Computed values

* hexagonal Al3Pt2Lu in P6/mmm: PET-OMAD-S (machine-learned potential) elastic tensor component C44 63.27 GPa, VRH Poisson's ratio 0.296, isotropic aggregate VP 4.467 km s⁻¹, transverse elastic wave velocity in the polycrystal 2.405 km s⁻¹, Debye temperature (elastic) 311.8 K
* monoclinic Rb4H4TeS3 in Cm: PBEsol V/N 24.6 Å³ per atom